First-principles data

We ran scalar-relativistic r2SCAN on an isolated Ni⁰–Pt⁰ atom pair (lowest electronic state found, spin-unrestricted) and found that its expectation value of S² (1.4 Å apart) is 2.02, its expectation value of S² (1.5 Å apart) is 2.02, its expectation value of S² (1.6 Å apart) is 2.02, its expectation value of S² (1.8 Å apart) is 2.01 and its expectation value of S² (2 Å apart) is 2.02.

We ran rev-vdW-DF2 on the band of the antisymmetric Ge-H stretch of GeH3 bonded to Ge (2 modes per cell) at the reacting site after the step GeH4(g) → GeH3* + H* (at the two atoms of one dimer (bare Si and bare Ge)) on otherwise H-terminated Si(001)-2×1 (2.4 nm² cell) (remark: not checked against measurements; the product may have lower forms) and found that its infrared intensity (per cell, field normal to the surface) is 14 km/mol.

When a H interstitial in alpha-Al₂O₃ (in its lowest form at each charge) is calculated with HSE06 (remark: not checked against measurements), the change in formation energy at a hydrostatic volume change of -1.5% (charge +1, Fermi level at the valence band top) is 76 meV, the change in formation energy at a hydrostatic volume change of +1.5% (charge +1, Fermi level at the valence band top) is -75 meV, the change in formation energy at -2% biaxial strain in the (001) plane (charge +1, Fermi level at the valence band top) is 174 meV, the change in formation energy at +2% biaxial strain in the (001) plane (charge +1, Fermi level at the valence band top) is 31 meV, the change in formation energy at -1% strain under uniaxial stress along [100] in the most favourable orientation (charge +1, Fermi level at the valence band top) is 10 meV and the change in formation energy at +1% strain under uniaxial stress along [100] in the most favourable orientation (charge +1, Fermi level at the valence band top) is -25 meV.

When Al-terminated θ-CuAl2(110) under a thin melt-quenched TiN layer (layer of 44 atoms per nm², mean of 2 samples, cut with its top layer 1.35 Å above the next (Al) layer, termination variant 1, 163 Å² surface cell) is calculated with PBEsol + Boltzmann transport (remark: the same calculation in r2SCAN missed its lab check on pure metals; a learned potential made the layer; so thin a layer can crystallize, which makes the result depend on the cell), the diffuseness 1 - p of electron scattering (share of drift momentum lost, 0 if specular) is 0.924, the added resistivity times thickness per surface of a thick film (averaged over current directions) is 11.54 μΩ cm nm, the added resistivity times thickness per surface of a thick film (current along [001]) is 10.76 μΩ cm nm and the added resistivity times thickness per surface of a thick film (current along [1-10]) is 12.30 μΩ cm nm.